{"formula": "MgCd2Se3", "sg": "C2/m", "xc": "SevenNet-0+D3(BJ) (machine-learned potential)", "volume [Å³/atom]": 21.9}
{"formula": "HfZr2NbN4", "sg": "R-3m", "xc": "DFT-PBEsol", "volume [Å³/atom]": 11.4}